the reaction WOF4* → WF4* + O* on W(110)
functional: harmonic transition-state theory on r2SCAN+rVV10//rev-vdW-DF2
remark: the same calculation in rev-vdW-DF2 missed its lab check on barriers
log10 of the rate constant of the forward reaction in s⁻¹ at 200 °C: 11.6
log10 of the rate constant of the forward reaction in s⁻¹ at 300 °C: 11.7
log10 of the rate constant of the forward reaction in s⁻¹ at 400 °C: 11.8
300 °C reverse rate constant per site at unit coverages, log10(k/s⁻¹): 1.9
log10 of the reaction probability per gas-surface collision at 300 °C: 0.0

reaction RuCl4* + AlCl2* → AlCl3* + RuCl3* on the Al-terminated RuAl(100) surface
functional: harmonic transition-state theory on r2SCAN+rVV10//rev-vdW-DF2
remark: the same calculation in rev-vdW-DF2 missed its lab check on barriers; the saddle is only one stage's, and another may be higher; DFT didn't follow the whole path
log10 of the forward rate coefficient in s⁻¹ per surface site at 200 °C, for unit coverages of the reactants: 7.7
log10 of the forward rate coefficient in s⁻¹ per surface site at 300 °C, for unit coverages of the reactants: 8.5
log10 of the forward rate coefficient in s⁻¹ per surface site at 400 °C, for unit coverages of the reactants: 9.0

conversion of adsorbed Cp to adsorbed CHCHCHCHCH on Mo(110)
functional: harmonic transition-state theory on optB88-vdW//rev-vdW-DF2
remark: the same calculation in rev-vdW-DF2 missed its lab check on barriers
log10 of the rate constant of the forward reaction in s⁻¹ at 200 °C: 6.4
log10 of the rate constant of the forward reaction in s⁻¹ at 300 °C: 7.6
log10 of the rate constant of the forward reaction in s⁻¹ at 400 °C: 8.3
log10(k_−1/s⁻¹), reverse step, T = 300 °C: 2.7

CHCCCHCC* → CCCHCC* + CH* on Ru(10-11)
functional: harmonic transition-state theory on r2SCAN+rVV10//rev-vdW-DF2
remark: the same calculation in rev-vdW-DF2 missed its lab check on barriers; no saddle, as the path falls straight to the products
log10 of the rate constant of the forward reaction in s⁻¹ at 200 °C: 3.2
log10 of the rate constant of the forward reaction in s⁻¹ at 300 °C: 4.9
log10 of the rate constant of the forward reaction in s⁻¹ at 400 °C: 6.1
300 °C reverse rate constant per site at unit coverages, log10(k/s⁻¹): -1.8

the reaction MoBr* → Mo* + Br* on Si-terminated tetragonal MoSi2(112) precovered with 7.3 Si per nm², 1.24 nm² cell
functional: harmonic transition-state theory on RPBE//rev-vdW-DF2
remark: the search may have missed a lower arrangement of the layer; only an estimate, as no saddle converged
log10 of the rate constant of the forward reaction in s⁻¹ at 200 °C: 7.6
log10 of the rate constant of the forward reaction in s⁻¹ at 300 °C: 8.4
log10 of the rate constant of the forward reaction in s⁻¹ at 400 °C: 9.0

scission of SiN(CH3)2* into N(CH3)2* and Si* on an Si-terminated Mo3Si(110) surface
functional: harmonic transition-state theory on RPBE//rev-vdW-DF2
log10 of the rate constant of the forward reaction in s⁻¹ at 200 °C: 12.3
log10 of the rate constant of the forward reaction in s⁻¹ at 300 °C: 12.5
log10 of the rate constant of the forward reaction in s⁻¹ at 400 °C: 12.7
300 °C reverse rate constant per site at unit coverages, log10(k/s⁻¹): 12.1

dissociation of adsorbed SiH2 into adsorbed SiH and H on Co/Si-terminated CoSi(100) at a preadsorbed Si coverage of 12.8 nm⁻², in-plane cell area 1.17 nm²
functional: harmonic transition-state theory on RPBE//rev-vdW-DF2
remark: the surface itself rearranges
log10 of the rate constant of the forward reaction in s⁻¹ at 200 °C: 4.5
log10 of the rate constant of the forward reaction in s⁻¹ at 300 °C: 6.0
log10 of the rate constant of the forward reaction in s⁻¹ at 400 °C: 7.0

the reaction AlH(Me-amd)* → AlH* + Me-amd* on Al/Ir-terminated IrAl(110), Me-amd: N,N'-dimethylacetamidinate
functional: harmonic transition-state theory on rev-vdW-DF2
remark: this method missed its lab check on barriers; a bond is so stretched that an adsorbate may be little more than its pieces
log10 of the rate constant of the forward reaction in s⁻¹ at 200 °C: -3.0
log10 of the rate constant of the forward reaction in s⁻¹ at 300 °C: -0.8
log10 of the rate constant of the forward reaction in s⁻¹ at 400 °C: 0.7